Compound, Space group, Functional, Theoretical band gap [eV]
Cd2STe2Zn, "Cmc21, No. 36", G0W0 with spin-orbit coupling, 2.02